First-principles data

HSEsol run on Ir3 V2 Zn1 in P4/mmm, Au_Zn, 1-in-4 replacement finished: average DOS within approximately ±0.4 eV of the Fermi level = 0.633 states/eV per atom
rev-vdW-DF2 run on Bi1 La2 S1 in R-3m, Se_S, doped with 25% selenium finished: average DOS within approximately ±0.4 eV of the Fermi level = 0.428 states/eV per atom
r2SCAN run on Pt3Ag5 in R-3m, Au substituting for Ag (site 1 of 3), 1 in 20 finished: average DOS within approximately ±0.4 eV of the Fermi level = 0.386 states/eV per atom
HSE12 run on In10 La2 Ni1 in I4/mmm, V_La^{0}, cell size N_atoms = 26 (remark: doubtful) finished: average DOS within approximately ±0.4 eV of the Fermi level = 0.226 states/eV per atom
HSE06 run on Al3 Co2 Ni1 in P4/mmm finished: average DOS within approximately ±0.4 eV of the Fermi level = 0.332 states/eV per atom
PBEsol run on Al6 Ni5 Pt1 in P4/mmm, V_Ni^{0} (site 3 of 3), cell size N_atoms = 48 finished: average DOS within approximately ±0.4 eV of the Fermi level = 0.414 states/eV per atom
PBEsol run on BaMnRhP2 in I-4m2 finished: average DOS within approximately ±0.4 eV of the Fermi level = 0.580 states/eV per atom
TM run on ordered Sn0.4Si0.2Ge0.4 in Cm, P_Ge (next to 1 Ge, 1 Si and 2 Sn), doped with 12.5% phosphorus finished: average DOS within approximately ±0.4 eV of the Fermi level = 0.251 states/eV per atom
PBEsol run on Ca2 Cu1 Ga4 Pt3 in P-4m2, Sc_Ca, 1-in-8 replacement finished: average DOS within approximately ±0.4 eV of the Fermi level = 0.484 states/eV per atom
r2SCAN run on As1 Hf2 Si1 Te2, Hf_Te^{0} in a sheet, cell size N_atoms = 54 finished: average DOS within approximately ±0.4 eV of the Fermi level = 0.271 states/eV per atom
HSE06 run on W2Te5Se in P1 finished: average DOS within approximately ±0.4 eV of the Fermi level = 0.283 states/eV per atom
rev-vdW-DF2 run on Cu1 Ni3 O4 in Fmmm finished: average DOS within approximately ±0.4 eV of the Fermi level = 0.502 states/eV per atom